Computed values

## BaThN2 (P63/mmc, No. 194)
r²SCAN results
electronic permittivity by r2SCAN: 7.93